DFT results

According to HSE, a Si dangling bond (backed by three N) near the interface of SiO2 on Si3N4 (model 2) (2.3 Å into the a-Si₃N₄ from interface 1) (remark: one site in one model; this method missed its lab check) has a vertical CTL (0 → -1) referenced to the VBM of a-Si₃N₄ of 4.07 eV, an ionic relaxation energy in charge state -1 after a vertical transition from charge state 0 of 1.38 eV, a vertical CTL (-1 → 0) referenced to the VBM of a-Si₃N₄ of 1.29 eV, an ionic relaxation energy in charge state 0 after a vertical transition from charge state -1 of 1.40 eV and a ΔQ (0/-1) of 2.5 amu^½ Å.